Calculated properties

Q: What does HSE06+D3 give for a sheet of GeSbSe in C2/m (1 layer)?
A: The EA is 4.0 eV.

Q: What does HSE06 give for Ge-site Rh (Rh_Ge) in A15 Nb₃Ge (x_Rh = 12.5%)?
A: The average DOS within approximately ±0.4 eV of the Fermi level is 0.751 states/eV per atom.

Q: What does r2SCAN give for the Ba-Sr-Ca-Bi compound Ba₂SrCaBi₂ in No. 115?
A: The average DOS within approximately ±0.4 eV of the Fermi level is 1.079 states/eV per atom, the VRH shear modulus G is 13.36 GPa, the modulus of elasticity (Hill average) is 34.04 GPa, the alloy formation enthalpy from the P4/nmm parent compounds BaCaBi and BaSrBi is 7.271 meV/atom, the Poisson's ratio from the Hill-averaged bulk and shear moduli is 0.274 and the longitudinal sound velocity vl (polycrystalline) is 2.793 km s⁻¹.

Task: estimate the r2SCAN+rVV10+SOC result for the Al₅P₂Sb₃ (100) surface in No. 119 (t_film = 4.2 Å) (remark: doubtful: it includes the strain energy of another functional's geometry).
Answer: E_surf 0.7 J/m^2